DFT results

According to DD-PBE0 on HSE06 geometries, a beryllium dopant on a gallium site next to a chlorine dopant on an oxygen site in beta-Ga₂O₃ (C2/m) (charge +1, spin 1/2, on the Ga site with 4 O at a mean 1.84 Å and the O site with 3 Ga at a mean 1.91 Å, about C1 symmetry, nucleus: O with 3 Ga at 1.88 to 2.03 Å, 2.31 Å from the atom with the most spin) has an isotropic part of the ¹⁷O hyperfine tensor of -68.3 MHz, an electron–nuclear dipolar coupling constant T for ¹⁷O (A∥ = A_iso + 2T) of -53.1 MHz, a CQ(¹⁷O) of -1.06 MHz and a Voronoi spin population of the atom of 0.317 electrons. At the DD-PBE0 on HSE06 geometries level, a gallium dopant on a silicon site next to a gallium dopant on a silicon site in quartz (SiO₂) (P3₂21) (charge -1, spin 1/2, about C1 symmetry, nucleus: O with 2 Ga at 1.90 to 1.92 Å, with the most spin) shows an isotropic part of the ¹⁷O hyperfine tensor of -61.3 MHz, an electron–nuclear dipolar coupling constant T for ¹⁷O (A∥ = A_iso + 2T) of -140 MHz, a CQ(¹⁷O) of -15.4 MHz and a Voronoi spin population of the atom of 0.975 electrons. At the DD-PBE0 on HSE06 geometries level, a gold dopant on a hafnium site in ordered Hf₀.₅Zr₀.₅O₂ (Pc) (polar orthorhombic phase, Hf and Zr in alternate (001) planes, charge 0, spin 1/2, about C1 symmetry, nucleus: O with 1 Au at 2.05 Å, 1 Hf at 2.19 Å and 2 Zr at 2.20 to 2.32 Å, 2.56 Å from the atom with the most spin) shows an isotropic part of the ¹⁷O hyperfine tensor of -11.3 MHz, an electron–nuclear dipolar coupling constant T for ¹⁷O (A∥ = A_iso + 2T) of -6.12 MHz, a CQ(¹⁷O) of -6.23 MHz and a Voronoi spin population of the atom of 0.031 electrons. According to hybrid DFT (HSE06), Ti on Hf's site next to a vacancy of O in HfSiO4 (I41/amd) (charge -1, spin 1/2, about Cs symmetry, nucleus: O with 1 Si at 1.64 Å, 1 Hf at 2.09 Å and 1 Ti at 2.21 Å, 2.21 Å from the atom with the most spin) has an isotropic part of the ¹⁷O hyperfine tensor of 2.77 MHz, an electron–nuclear dipolar coupling constant T for ¹⁷O (A∥ = A_iso + 2T) of -0.73 MHz, a Voronoi spin population of the atom of 0.002 electrons and a l = 1 component of the spin population in the atom's PAW sphere of -0.005 electrons.